Calculated properties

Q: What does SOGGA11 give for substitutional nitrogen on the selenium site (N_Se) in B1 ScSe (1 in 16) (remark: doubtful)?
A: The substitution energy is 1.02 eV.